Calculated properties

At the r2SCAN meta-GGA level, MnCr2Co6Ge3 (C2/m, monoclinic) shows a density of states N(E) averaged over approximately EF ± 0.4 eV of 0.475 states/eV per atom, a spin polarization P close to the Fermi level of 76.20 % and a largest local magnetic moment (spin contribution) of 3.112 μB. At the DFT (PBEsol) level, Ca2Ag3AlSn4 (C222, orthorhombic) shows a density of states N(E) averaged over approximately EF ± 0.4 eV of 0.222 states/eV per atom.